DFT results

[rev-vdW-DF2] SiBr₂(ads) → SiBr(ads) + Br(ads) on clean Si-terminated ZrSi₂(021), axes c < a < b: length of the breaking Si-Br bond in the transition state = 2.55 Å, modulus of the imaginary harmonic frequency of the transition structure on a rigid slab = 16 cm-1, net Bader charge on the adsorbate in the activated complex = -0.48 e, ΔZPE‡ (forward) = -0.01 eV
[rev-vdW-DF2] the reaction SiBrCH3* → SiCH3* + Br* on Si-terminated Mo5Si3(110): length of the breaking Si-Br bond in the transition state = 2.75 Å, modulus of the imaginary harmonic frequency of the transition structure on a rigid slab = 89 cm-1, net Bader charge on the adsorbate in the activated complex = -0.30 e, ΔZPE‡ (forward) = -0.01 eV